{"compound": "La3MgAlTe7", "space_group": "#173", "method": "r²SCAN shifted to the HSE06 gap + spin-orbit coupling", "calculated absorption onset energy minus bandgap [eV]": 0.40, "direct optical absorption onset E_onset at 10 μm⁻¹ [eV]": 2.52, "direct optical absorption coefficient α at λ = 589 nm [per μm]": 0.46, "ideal solar conversion efficiency of a 0.5 micron thick PV cell without phonon-assisted absorption [%]": 15.8}
{"compound": "Sr3Cu6Ga5", "space_group": "#71", "method": "DFT-r2SCAN", "N(EF) [per eV per atom]": 0.40}
{"compound": "Rb3SrNi2F9", "space_group": "#164", "method": "r²SCAN+U", "calculated smallest valence-to-conduction band separation at the same k-point [eV]": 5.43}
{"compound": "Pa3O8", "space_group": "P-62m", "method": "DFT-r2SCAN", "shortest Pa–O distance [Å]": 2.10}